| Formula | Symmetry | Case | Functional | Remark | Result | experiment |
|---|---|---|---|---|---|---|
| Hf5CN4 | I4/m, No. 87 | 6 GPa | PET-MAD-S 1.6 (machine-learned potential) | without LO-TO splitting | ω_max(Γ) 616 1/cm | - |
| Ag2ZnGeS4 | I-42m | - | MS-B86bl | - | formation energy per atom -0.3 eV/atom | Ag2ZnGeS4 (phase not stated): formation enthalpy = -449.2 kJ/mol (298 K) |
| TiTaMnIr | F-43m, No. 216 | - | MACE-MPA-0 (machine-learned potential) | - | Hill-averaged shear modulus GH 86.13 GPa; Young's modulus (Voigt–Reuss–Hill average) 227.6 GPa; single-crystal elastic constant C11 321.8 GPa; single-crystal elastic constant C12 157.6 GPa; single-crystal elastic constant C44 88.91 GPa; Poisson's ratio (Hill) 0.321 | - |
| ordered AgI0.75Br0.25 | I-42m, No. 121 | - | PBEsol | - | directional harmonic mean hole mass ⟨1/mh*⟩⁻¹ 0.384 m_e; Hill-averaged shear modulus GH 5.86 GPa; Young's modulus (Voigt–Reuss–Hill average) 16.64 GPa; single-crystal elastic constant C11 38.71 GPa; single-crystal elastic constant C12 32.60 GPa | - |
| Sc2ZnSnN4 | Pm, No. 6 | - | MACE-MPA-0+D3(BJ) (machine-learned potential) | - | Hill-averaged shear modulus GH 39.02 GPa; Young's modulus (Voigt–Reuss–Hill average) 106.1 GPa; Poisson's ratio (Hill) 0.359; longitudinal sound velocity vl (polycrystalline) 5.972 km s⁻¹; transverse elastic wave velocity in the polycrystal 2.800 km s⁻¹; Debye temperature from elastic constants 391.6 K | - |
| TaMo2N | Cmmm, No. 65 | - | r2SCAN | - | V/N 14 A^3/atom | - |
| CaPt2Zn3 | P6/mmm, No. 191 | - | r2SCAN | - | ab-plane electron-phonon resistivity at 300 K 17.57 μΩ-cm; ρph(300 K) along c 5.178 μΩ-cm; electron-phonon mass enhancement parameter λ 0.350; electron mean free path at 300 K 12.09 nm | - |
| LiPd5As | P4/mmm | - | PBEsol | - | V/N 15 A^3/atom | - |
| ZrTiMoN3 | Imm2 | - | HSE06 | - | formation energy per atom -1.3 eV/atom | - |
| MoGaO3 | P21/m, No. 11 | - | r2SCAN+rVV10 | not the ground state | largest local spin magnetic moment μ_spin 1.953 μB | - |
| TaRhCoZn | I-4m2, No. 119 | 20 GPa | r2SCAN | - | a-axis length 3.909 Å; unit-cell parameter c 6.605 Å; mass per unit volume 13.43 g cm⁻³; avg. NN distance rNN 2.559 Å | - |
| Sc4Sb3As | Pm-3m | - | PBEsol | - | K0 75 GPa | - |
| Sc2NiAl | P4/mmm | - | PBEsol | - | direction-averaged ρλ 15.65 10⁻¹⁶ Ω m²; ρ0λ within the basal plane 12.70 10⁻¹⁶ Ω m²; ρ × λ parallel to the c axis 29.21 10⁻¹⁶ Ω m²; Poisson's ratio (Hill) 0.295; longitudinal sound velocity vl (polycrystalline) 6.036 km s⁻¹; transverse elastic wave velocity in the polycrystal 3.257 km s⁻¹ | - |
| Ta5Sn | Cmmm, No. 65 | - | PBEsol | - | V/N 18 A^3/atom | - |
| NaAg3HfS4 | P-43m, No. 215 | - | PBEsol | - | theoretical minimum direct band gap 1.744 eV | - |
| Cs2InGaSe4 | C2, No. 5 | - | PBEsol+D3(BJ) | - | V/N 32 A^3/atom | - |